Computed values

HfTa2Nb5 (space group R-3m) was studied in r²SCAN, where its modulus of rigidity equals 44 GPa and its tensile modulus equals 121 GPa. Ag2Au3Ga (space group C2/c, #15) was studied in r²SCAN, where its net magnetic moment μ equals 0.00 μB/atom. The (01-18) facet of TlSbTe2 (space group R-3m, #166) was studied in r2SCAN+rVV10, where its γ_surf equals 0.35 J/m2. Within r2SCAN+U, Sm7Mo7O30 (space group R-3) is found to have a bulk modulus B of 144 GPa. BiBO3 (space group R-3c, #167) was studied in r²SCAN, where its mass density equals 6.82 g/cm^3 and its cohesive energy per atom equals 5.37 eV atom⁻¹. Within r²SCAN, BO (space group Immm, #71) is found to have a volume per atom of 12.0 Å3/atom. The (111) facet of Nb3W (space group Fm-3m, #225) was studied in r²SCAN, where its γ_surf equals 2.75 J/m2. Within r²SCAN, B6C (space group R-3m, #166) is found to have a net magnetic moment μ of 0.00 μB/atom. B1 PbTe (temperature: 600, bands: hse06, carriers: holes, doping: 19) was studied in strained cells' stresses (r2SCAN+rVV10), where its longitudinal (P-wave) modulus fed into AMSET equals 81 GPa. Within r2SCAN, at 300 K with vibrations, Cu2Ag6Zn3Si2 (space group I-43m, #217) is found to have a r2SCAN volume at room temperature including vibrational effects of 15.40 Å3/atom. MgPtBi (space group F-43m, #216) was studied in LDA, where its heat of formation equals -0.56 eV atom⁻¹. DyLu3Hg4 (space group Im-3m) was studied in r2SCAN, with independent particles, where its Im(ñ) of the film at 193 nm equals 1.93, its n (film, λ = 193 nm) equals 1.42 and its thickness needed to block 193 nm light to OD 3 equals 57 nm. Within r²SCAN, Sc3Rh4Al (space group P4/nmm, #129) is found to have a mass density of 7.61 g/cm^3, a formation energy ΔE_cp relative to the most competing phases of 19 meV/atom, a cohesive energy per atom of 5.78 eV atom⁻¹ and an electronic density of states at the Fermi level N(E_F) of 0.23 per eV per atom. Within r²SCAN, the (310) facet of Mo3Ir (space group Pm-3n, #223) is found to have a γ_surf of 3.03 J/m2. BaMg(TeO3)2 (space group Pnma, #62) was studied in r²SCAN, where its heat of formation equals -1.97 eV atom⁻¹. Ag2HgSnS4 (space group I-42m, #121) (carriers: holes, per-atom: 0.1) was studied in r²SCAN, where its r2SCAN superconducting transition temperature at a doping of 0.1 holes per atom equals 0.4 K, its superconducting critical temperature T_c at a hole doping of 0.1 per atom (anisotropic theory, r2SCAN) equals 0.4 K, its λ (r2SCAN, 0.1 holes/atom) equals 0.42 and its ω_log (r2SCAN, 0.1 holes/atom) equals 8.0 meV. Co4Cr2O9 (space group P321, #150) was studied in r²SCAN, where its site magnetic moment (max.) equals 2.31 μB, its μ_0M_s equals 0.00 T and its energetic preference for ferromagnetism over the lowest-lying alternative ordering equals -90 meV per magnetic atom. Within r2SCAN+U, the (221) surface of AgPb2IO6 (space group Pa-3) (remark: perhaps lowered by a distortion) is found to have a γ_surf of 0.57 J/m2. LiAlP2S6 (space group P-31c) (gap: G0W0) was studied in MPB, on r2SCAN with the gap of G₀W₀@r2SCAN, where its min. wavelength for anomalous dispersion (negative β_2) in a waveguide equals 570 nm. Cu8ZnCoTa6O24 (space group R-3, #148) was studied in Boltzmann equation in r2SCAN+U (remark: without scattering by spins), where its κ_lat anisotropy ratio (max/min) at room temperature from BTE calculations using r2SCAN with a Hubbard U correction equals 1.09, its lattice thermal conductivity along the least conductive direction at room temperature (BTE, r2SCAN+U) equals 2.11 W m⁻¹ K⁻¹ and its mean phonon thermal conductivity κ_ph at room temperature calculated using r2SCAN with a Hubbard U correction equals 2.17 W m⁻¹ K⁻¹. Within r2SCAN with the coupling to phonons, InAs2Se2 (space group R-3m, #166) (spin-orbit: if heavy) is found to have a Sommerfeld coefficient γ (r2SCAN, SOC-corrected where applicable) of 8.20 mJ/(mol K²). Within r²SCAN, TaO(PO4) (space group Imm2, #44) is found to have a mass density of 5.89 g/cm^3 and a cohesive energy per atom of 6.43 eV atom⁻¹. Mg2IrTcO6 (space group P21/c) was studied in r²SCAN, where its net magnetic moment μ equals 0.00 μB/atom. The (100) facet of TiNb2C3 (space group I41/amd, #141) was studied in r²SCAN, where its γ_surf equals 1.66 J/m2.